Calculated properties

According to G0W0 from r²SCAN (with r²SCAN's spin-orbit coupling added), monoclinic ordered Sr0.5Ca0.5O2 in C2/m, monoclinic has a calculated least direct gap by G0W0 with spin-orbit coupling of 6.26 eV and a calculated excess of the least direct gap over the band gap by G0W0 with spin-orbit coupling of 0.00 eV.
At the r²SCAN+rVV10 level, the (210) surface of Zn2Sn2As3P in C2 shows a surface energy of 0.88 J/m².